Calculated properties

| Crystal | Symmetry | Case | Functional | Remark | Result |
|---|---|---|---|---|---|
| IGZO (InGaZnO4) | P2/m | nitrogen substituting for oxygen, with its cations ordered, on the O site with 3 In + 1 Zn neighbours at a mean 2.12 Å, net spin 1 μB at charge +4 and 2 μB at charge +3, in a metastable form at charge +3 | HSE | it has rearranged away from the named sites; one charge is never the lowest (negative U); an unsure charge correction; from an extrapolated curve; such barriers missed their lab check, and real ones can be far lower | classical electron capture barrier at charge +4 from the configuration coordinate diagram 0.02 eV; electron capture barrier from Marcus theory (initial charge state +4) 0.03 eV; Marcus barrier for hole capture in charge state +3 0.63 eV |
| α-quartz SiO2 | P3221 | S on O's site next to a vacancy of O, net spin 1 μB at charge +1 and 0 μB at charge 0, in a metastable form at charge 0 | r²SCAN | one charge is never the lowest (negative U); such barriers missed their lab check, and real ones can be far lower | classical electron capture barrier at charge +1 from the configuration coordinate diagram 0.29 eV; electron capture barrier from Marcus theory (initial charge state +1) 0.24 eV; Marcus barrier for hole capture in charge state 0 1.25 eV |
| diamond-cubic Ge | Fd-3m | Sb on Ge's site next to a vacancy of Ge, net spin 1 μB at charge -2 and 0 μB at charge -3 | HSE | less sure for a partly filled level; depends on the cell's size; such barriers missed their lab check, and real ones can be far lower | classical electron capture barrier at charge -2 from the configuration coordinate diagram 0.12 eV; electron capture barrier from Marcus theory (initial charge state -2) 0.20 eV; Marcus barrier for hole capture in charge state -3 1.43 eV |
| β-silicon nitride | - | arsenic substituting for nitrogen, on the N site with 3 Si neighbours at a mean 1.73 Å, net spin 0 μB at charge +2 and 1 μB at charge +1 | r²SCAN | one charge is never the lowest (negative U); from an extrapolated curve; such barriers missed their lab check, and real ones can be far lower | classical electron capture barrier at charge +2 from the configuration coordinate diagram 1.71 eV |